Computed values

amorphous SiO₂ with 4.1 OH/nm², band of the O-H stretch of hydrogen-bonded OH bonded to Si (the 2nd highest in wavenumber of 3 such; one mode per cell) at the reacting site after the step O-H* + SiMe3(OEt) → O-SiMe2(OEt)* + CH4, simulation cell of 1.5 nm² / PBEsol (remark: such values missed their lab check in r2SCAN+rVV10; one small patch, and a learned potential made the glass; the product may have lower forms) / harmonic frequency: 3047 cm^-1